Computed values

* Zn4SbPI2 (I-42m): r2SCAN+rVV10 theoretical band gap 1.68 eV
* CsCu2Br3 (Cmcm), temperature: 600, bands: hse06, doping: 21: Boltzmann transport with scattering in proportion to the density of states (r2SCAN's bands fitted to HSE06's, with spin-orbit coupling) Seebeck coefficient at 600 K and a hole concentration of 10²¹ cm⁻³ with a scattering rate proportional to the density of states 51 μV K⁻¹
* delafossite AgRhO2 (R-3m): DFT-r2SCAN net spin moment 0.00 Bohr magnetons per atom
* Cu<sub>2</sub>Be<sub>13</sub>Te<sub>14</sub> (Pm, #6), temperature: 300: DFT-r2SCAN lattice thermal conductivity κ<sub>L</sub> in the c direction at 300 K from the phonon BTE with the r2SCAN functional 3.83 W/(m·K)
* CaLa<sub>5</sub>In<sub>2</sub> (I4/mmm, #139): DFT-r2SCAN theoretical band gap 0.00 eV
* ZrGeO<sub>4</sub> (I4<sub>1</sub>/amd, #141): DFT-HSE06 theoretical lowest direct bandgap 6.37 eV, theoretical energy gap including spin-orbit interaction 6.37 eV, theoretical density 5.39 g/cm3, energy above the convex hull of competing phases 11 meV per atom
* CsRbTi<sub>4</sub>V<sub>6</sub>O<sub>24</sub> (R-3, #148): r2SCAN+U bulk modulus B 51 GPa
* TaBS (P-3m1, #164): linear response in r2SCAN λ<sub>ep</sub> 0.31
* SrSnF<sub>4</sub> (P4/nmm, #129): HSE06+D3 maximum phonon frequency ω<sub>max</sub> at Γ (HSE06, no NAC) 482 1/cm, HSE06 IR intensity ratio I<sub>max</sub>/ΣI 39 %, IR intensity of the strongest mode (HSE06) 800 km/mol per formula unit, ΣI_IR/V (all modes, HSE06) 22.39 km/mol per Å³, ν (strongest IR line, HSE06) 136 1/cm
* Tl3VO4 (P63): DFT-r2SCAN bulk modulus B 8 GPa
* Li5US5 (C2/m): DFT-r2SCAN shear modulus of elasticity 22 GPa, Young's modulus 56 GPa
* LiPdGa (P-3m1, #164), (10-14)-oriented surface: DFT-r2SCAN E<sub>surf</sub> 1.04 J m⁻²